Q: What does r2SCAN+rVV10 give for a RbNdSe₂(0001) [R3̄m]/Si(111) [Fd3̄m] stack, lattice match 2?
A: The shortest interfacial contact distance is 3.43 Å.

Task: estimate the r2SCAN+rVV10 result for a ZrTe(101̄0) [P6̄m2]/As₂S₃(010) [P2₁/c] stack, lattice match 2.
Answer: shortest interfacial contact distance 3.43 Å and interface dipole (ID) -0.0740 eV

Task: estimate the r2SCAN+rVV10 result for Pm-3m TbMg(100) on Pnma GeSe(001), fit 4.
Answer: shortest interfacial contact distance 2.75 Å and interface dipole (ID) -1.39 eV

Task: estimate the r2SCAN+rVV10 result for an YPt₂(110) [Fd3̄m]/Zn₂PN₃(100) [Cmc2₁] stack.
Answer: shortest interfacial contact distance 2.31 Å and interface dipole (ID) -0.922 eV

Q: What does r2SCAN+rVV10 give for a TaS₂(0001) [P6₃/mmc]/Cu₂O(111) [Pn3̄m] stack?
A: The shortest interfacial contact distance is 2.22 Å and the interface dipole (ID) is 1.34 eV.

Task: estimate the r2SCAN+rVV10 result for Fm-3m Cu(100) on Ama2 Sr2GeSe4(010).
Answer: shortest interfacial contact distance 2.44 Å and interface dipole (ID) 1.68 eV

Task: estimate the r2SCAN+rVV10 result for a TmMg(110) [Pm3̄m]/Nb₂O₅(100) [C2/c] stack.
Answer: shortest interfacial contact distance 1.96 Å and interface dipole (ID) -1.42 eV

Task: estimate the r2SCAN+rVV10 result for a CoSi(100) [P2₁3]/Ca₄P₂O(001) [I4/mmm] stack.
Answer: shortest interfacial contact distance 2.43 Å and interface dipole (ID) 2.01 eV

Task: estimate the r2SCAN+rVV10 result for a GeSe(100) [Pnma]/6H SiC(101̄0) stack.
Answer: shortest interfacial contact distance 1.98 Å and interface dipole (ID) -0.521 eV

Q: What does r2SCAN+rVV10 give for a Ni₃Sn₄(201̄) [C2/m]/BaSi₂O₅(100) [Pnma] stack?
A: The shortest interfacial contact distance is 2.30 Å and the interface dipole (ID) is 2.12 eV.

Q: What does r2SCAN+rVV10 give for a Pd(100) [Fm3̄m]/LaCuOS(102) [P4/nmm] stack?
A: The shortest interfacial contact distance is 2.05 Å and the interface dipole (ID) is 1.28 eV.

Task: estimate the r2SCAN+rVV10 result for Pnma TiB(101) on Cmcm DyCl3(001).
Answer: shortest interfacial contact distance 2.36 Å and interface dipole (ID) -0.168 eV

Task: estimate the r2SCAN+rVV10 result for an Al(111) [Fm3̄m]/NbO₂(101) [I4₁/a] stack.
Answer: shortest interfacial contact distance 1.81 Å and interface dipole (ID) 0.541 eV

Q: What does r2SCAN+rVV10 give for a TiRe(110) [Pm3̄m]/BaPdS₂(110) [Cmcm] stack?
A: The shortest interfacial contact distance is 2.32 Å and the interface dipole (ID) is 1.82 eV.

Task: estimate the r2SCAN+rVV10 result for an Au(100) [Fm3̄m]/PrOCl(001) [P4/nmm] stack.
Answer: shortest interfacial contact distance 2.87 Å and interface dipole (ID) 0.617 eV

Task: estimate the r2SCAN+rVV10 result for a BaNbO₃(110) [Pm3̄m]/InP(110) [F4̄3m] stack.
Answer: shortest interfacial contact distance 2.25 Å and interface dipole (ID) -1.01 eV

Task: estimate the r2SCAN+rVV10 result for a TiGa₃(001) [I4/mmm]/Mg₂NF(001) [I4₁/amd] stack.
Answer: shortest interfacial contact distance 1.97 Å and interface dipole (ID) 1.67 eV

Q: What does r2SCAN+rVV10 give for a Ti₉Se₂(010) [Pbam]/KHgF₃(100) [Pm3̄m] stack?
A: The shortest interfacial contact distance is 1.83 Å and the interface dipole (ID) is -0.359 eV.

Q: What does r2SCAN+rVV10 give for a Pt₂Si(112) [I4/mmm]/LaTaO₄(100) [P2₁/c] stack?
A: The shortest interfacial contact distance is 1.68 Å and the interface dipole (ID) is 1.41 eV.

Q: What does r2SCAN+rVV10 give for a ZrH₂(101) [I4/mmm]/AgAlTe₂(110) [I4̄2d] stack?
A: The shortest interfacial contact distance is 2.35 Å and the interface dipole (ID) is -0.503 eV.

Task: estimate the r2SCAN+rVV10 result for a ZrTe₂(0001) [P3̄m1]/InSe(0001) [R3m] stack.
Answer: shortest interfacial contact distance 3.86 Å and interface dipole (ID) -0.0488 eV

Task: estimate the r2SCAN+rVV10 result for an YGe(111) [Cmcm]/Te₂SO₇(010) [Pmn2₁] stack.
Answer: shortest interfacial contact distance 2.19 Å and interface dipole (ID) -2.96 eV

Task: estimate the r2SCAN+rVV10 result for P63/mmc Ti3Al(0001) on P4/nmm BaZrN2(001).
Answer: shortest interfacial contact distance 1.94 Å and interface dipole (ID) 3.51 eV

Q: What does r2SCAN+rVV10 give for a V(110) [Im3̄m]/ZrO₂(110) [Pca2₁] stack?
A: The shortest interfacial contact distance is 1.93 Å and the interface dipole (ID) is 2.41 eV.

Q: What does r2SCAN+rVV10 give for a Ta(110) [Im3̄m]/Sc₂O₃(110) [Ia3̄] stack?
A: The shortest interfacial contact distance is 2.02 Å and the interface dipole (ID) is 2.84 eV.

Task: estimate the r2SCAN+rVV10 result for a GeO₂(101̄0) [P3₁21]/MgPdF₆(0001) [R3̄] stack.
Answer: shortest interfacial contact distance 1.72 Å

Task: estimate the r2SCAN+rVV10 result for a NiS(022̄1) [R3m]/XeF₃(101̄) [P2₁/c] stack.
Answer: shortest interfacial contact distance 1.77 Å and interface dipole (ID) -0.805 eV

Task: estimate the r2SCAN+rVV10 result for a TaSe₃(001) [P2₁/m]/WS₂(0001) [P6₃/mmc] stack.
Answer: shortest interfacial contact distance 3.18 Å and interface dipole (ID) 0.353 eV

Task: estimate the r2SCAN+rVV10 result for a LaZn(110) [Pm3̄m]/Nb₃Te₄(101̄0) [P6₃/m] stack, lattice match 2.
Answer: shortest interfacial contact distance 2.66 Å

Q: What does r2SCAN+rVV10 give for P6/mmm YSi2(10-10) on Pn-3m Cu2O(110)?
A: The shortest interfacial contact distance is 2.22 Å and the interface dipole (ID) is 0.496 eV.

Q: What does r2SCAN+rVV10 give for Fm-3m Au(111) on Pmc21 AlInN2(110) [wurtzite (10-10)]?
A: The shortest interfacial contact distance is 2.25 Å and the interface dipole (ID) is 0.744 eV.

Task: estimate the r2SCAN+rVV10 result for a LaMg(100) [Pm3̄m]/LiF(100) [Fm3̄m] stack.
Answer: shortest interfacial contact distance 2.30 Å and interface dipole (ID) 1.77 eV